Computed values

HSE06 hybrid DFT gives monoclinic AlNbO4 (remark: doubtful) an electron effective mass of 1.27 m_e.
DFT (PBEsol) predicts that Ag5Se2Cl (C2/m, #12) (+2.4% biaxial strain parallel to (001), zero out-of-plane strain) (remark: doubtful: it relaxed to a cell whose proportions differ from the given one's by over 8%) has an electron effective mass of 0.21 m_e.
Measurements on unstrained SiC (6H, P63mc) find an electron mass of 0.69 m_e. DFT-LDA predicts that 6H-SiC (+2.25% shear, axes [1-100] and [11-20]) has an electron effective mass of 0.47 m_e.
r2SCAN+D3(BJ) predicts that C4H20Cl6Ir2O6 (P-1, #2) (+1.6% biaxial strain parallel to (001), zero out-of-plane strain) (remark: doubtful) has an electron effective mass of 4.09 m_e.
Experiment gives SiO2 (amorphous) an electron mass of 0.5 m_e (film, tunnelling effective mass, thermally grown thin oxide, Fowler-Nordheim tunnelling). DFT (PBEsol) gives β-cristobalite SiO2 (I-42d, #122) (+2.25% shear, axes [100] and [001]) an electron effective mass of 0.55 m_e.
BLYP predicts that MgZn3Se3Te (Amm2) has an electron effective mass of 0.10 m_e.
r2SCAN+rVV10 predicts that C20H16Br2 (P-1) (+1.5% biaxial strain in the (001) plane) (remark: doubtful) has an electron effective mass of 1.65 m_e.
DFT (PBEsol) gives AgCdSbS4 (I-4) an electron effective mass of 0.22 m_e.
r2SCAN+D3(BJ) gives C6H6O4 (P21, #4) (external pressure of 4 GPa) an electron effective mass of 1.79 m_e.
PBEsol+U gives MgCdZnSe3 (P63mc, #186) (external pressure of 3 GPa) an electron effective mass of 0.12 m_e.
DFT (PBEsol) gives Ca2BiTaO6 (C2/m, #12) an electron effective mass of 0.47 m_e.
rVV10 predicts that C14H4Se12 (P21, #4) (at the lattice parameters of C14H4S12) has an electron effective mass of 2.03 m_e.
optPBE-vdW predicts that SrPbCl6 (R-3) has an electron effective mass of 0.95 m_e.
HSE06 hybrid DFT gives MnTiF6 (P-1) (-2% biaxial strain in the (010) plane) (remark: doubtful) an electron effective mass of 5.22 m_e.
DFT (PBEsol) gives RbSeO4F (P-1, #2) an electron effective mass of 2.83 m_e.
DFT (PBEsol) gives LiIn2S3I (Cm, #8) (at the lattice parameters of LiIn2Se3I) an electron effective mass of 0.27 m_e.